Formula; Symmetry; Functional; Result
cubic Ba4As2S; Fd-3m, #227; r2SCAN+rVV10; "electrons per atom (filled shells, Ba 5p) 6.0; band centre from the valence band top (filled shells, Ba 5p) -12.81 eV; electrons per atom (filled shells, As 4s) 1.8; band centre from the valence band top (filled shells, As 4s) -8.35 eV; electrons per atom (filled shells, As 4p) 5.0; band centre from the valence band top (filled shells, As 4p) -0.40 eV"
La8CuGa2; C2/m; r2SCAN meta-GGA; "electrons per atom (filled shells, La 5d) 2.3; band centre from the Fermi level (filled shells, La 5d) -1.25 eV; electrons per atom (filled shells, La 4f) 0.1; band centre from the Fermi level (filled shells, La 4f) -0.87 eV; electrons per atom (filled shells, Cu 3d) 9.6; band centre from the Fermi level (filled shells, Cu 3d) -3.27 eV"
orthorhombic Fr3O4At; Imm2, #44; r2SCAN+rVV10; "electrons per atom (filled shells, O 2p) 5.0; band centre from the valence band top (filled shells, O 2p) -2.00 eV; electrons per atom (filled shells, At 6p) 2.2; band centre from the valence band top (filled shells, At 6p) -4.93 eV"
Rb2K3InBr6; C2/m; r2SCAN+rVV10; "electrons per atom (filled shells, Rb 4p) 6.0; band centre from the valence band top (filled shells, Rb 4p) -9.94 eV; electrons per atom (filled shells, K 3p) 6.0; band centre from the valence band top (filled shells, K 3p) -12.66 eV; electrons per atom (filled shells, In 5s) 1.9; band centre from the valence band top (filled shells, In 5s) -2.17 eV"
monoclinic LiCaInN2; P21/c, #14; r2SCAN meta-GGA; "electrons per atom (filled shells, In 5s) 0.8; band centre from the valence band top (filled shells, In 5s) -5.96 eV; electrons per atom (filled shells, In 5p) 1.2; band centre from the valence band top (filled shells, In 5p) -3.07 eV; electrons per atom (filled shells, N 2p) 4.5; band centre from the valence band top (filled shells, N 2p) -1.68 eV"
Pb2Bi2Se5; P-3m1; r2SCAN+rVV10; "electrons per atom (filled shells, Pb 6s) 1.9; band centre from the valence band top (filled shells, Pb 6s) -7.37 eV; electrons per atom (filled shells, Pb 6p) 1.6; electrons per atom (filled shells, Bi 6s) 2.0; band centre from the valence band top (filled shells, Bi 6s) -10.48 eV; electrons per atom (filled shells, Bi 6p) 2.3"
orthorhombic palladium disulfide (PdS2); Pnnm, #58; r2SCAN meta-GGA; "electrons per atom (filled shells, Pd 4d) 9.0; band centre from the Fermi level (filled shells, Pd 4d) -3.24 eV; electrons per atom (filled shells, S 3p) 4.2; band centre from the Fermi level (filled shells, S 3p) -5.03 eV"
La2AgGa; Fm-3m; r2SCAN meta-GGA; "electrons per atom (filled shells, Ga 4s) 1.3; band centre from the Fermi level (filled shells, Ga 4s) -5.77 eV; electrons per atom (filled shells, Ga 4p) 2.3; band centre from the Fermi level (filled shells, Ga 4p) -1.16 eV"
monoclinic Ca3Pd4Al7; C2/m, #12; r2SCAN meta-GGA; "electrons per atom (filled shells, Pd 4d) 9.4; band centre from the Fermi level (filled shells, Pd 4d) -3.70 eV; electrons per atom (filled shells, Al 3p) 2.4; band centre from the Fermi level (filled shells, Al 3p) -2.96 eV"
monoclinic Sc4IrBi; P21/m, #11; r2SCAN meta-GGA; "electrons per atom (filled shells, Sc 3d) 1.9; band centre from the Fermi level (filled shells, Sc 3d) -1.87 eV; electrons per atom (filled shells, Ir 5d) 8.1; band centre from the Fermi level (filled shells, Ir 5d) -3.17 eV; electrons per atom (filled shells, Bi 6s) 1.7; band centre from the Fermi level (filled shells, Bi 6s) -11.62 eV"
monoclinic CoRhSn4; C2/c, #15; r2SCAN meta-GGA; "electrons per atom (filled shells, Co 3d) 8.0; band centre from the Fermi level (filled shells, Co 3d) -1.71 eV; electrons per atom (filled shells, Rh 4d) 8.4; band centre from the Fermi level (filled shells, Rh 4d) -2.87 eV; electrons per atom (filled shells, Sn 5s) 1.5; band centre from the Fermi level (filled shells, Sn 5s) -7.16 eV"
trigonal cesium bismuth molybdate (CsBiMo2O8); P-3, #147; r2SCAN meta-GGA; "electrons per atom (filled shells, Cs 5p) 6.0; band centre from the valence band top (filled shells, Cs 5p) -5.94 eV; electrons per atom (filled shells, Bi 6s) 1.8; band centre from the valence band top (filled shells, Bi 6s) -7.27 eV; electrons per atom (filled shells, Bi 6p) 1.1; band centre from the valence band top (filled shells, Bi 6p) -4.14 eV"